DFT results

According to r2SCAN, Lu$_{6}$STe$_{2}$ (13$\bar{1}$) in P2$_{1}$/c has an E$_{vac}$ − E$_{F}$ of 3.29 eV.